DFT results

Calculations on Ta2Se in P4/nmm, tetragonal with PBE+D3(BJ) yield a density of electronic states g(E) within roughly 0.4 eV on either side of the Fermi level of 0.530 states/eV per atom. Calculations on a neutral vacant In site (Va(In)) (site 2 of 2) in InS in P-6m2, hexagonal (under +3% of biaxial strain in the (0001) plane, 32-atom cell) with PBE+D3(BJ) (remark: doubtful: the moment doesn't fit the electron count, so bands are partly filled on this k-mesh) yield a net spin magnetization integrated over the cell of 0.778 μ_B and a largest on-site spin moment of 0.065 μ_B. Calculations on As at the Ge position (As(Ge)) (next to 3 Hf and 1 Sn) in HfSnGe2 in R3m, rhombohedral (25% As) with GGA-PBEsol yield a density of electronic states g(E) within roughly 0.4 eV on either side of the Fermi level of 0.419 states/eV per atom. Calculations on NaLiAl2Se4 in C2221 with PBE+D3(BJ) (remark: doubtful: it includes the strain energy of another functional's geometry) yield a heat of formation of -0.99 eV/atom. With GGA-PBEsol, we obtain for the (010) NiPt5Si3 surface in Amm2, orthorhombic (16.9 Å film) a work function Φ of 5.20 eV. With GGA-PBE, we obtain for a thin (001)-oriented layer of SiO2 (about 9 Å thick, with S for the outermost O) a valence band maximum below the vacuum level of 7.07 eV. With DFT-LDA, we obtain for Zn at the In position (Zn(In)) (next to 1 As and 3 P) in In3P2As in P3m1, trigonal (1 in 12) (remark: doubtful: it includes the strain energy of another functional's geometry) a substitution energy E_sub of 0.76 eV. Calculations on the (110) zinc-blende CuCl surface in F-43m, cubic (9.6 Å film) with HSE06+D3(BJ) yield a valence band maximum below the vacuum level of 6.47 eV.